{"formula": "BaAgSnTe₃ (barium silver tin telluride)", "sg": "P2₁/m", "xc": "r2SCAN+rVV10", "per-atom electron population of the occupied Sn(5p) states": 2.0, "per-atom electron population of the occupied Te(5s) states": 1.8, "DOS-weighted average of E − E_F over occupied Te 5s states [eV]": -10.91, "per-atom electron population of the occupied Te(5p) states": 4.7, "DOS-weighted average of E − E_F over occupied Te 5p states [eV]": -2.24}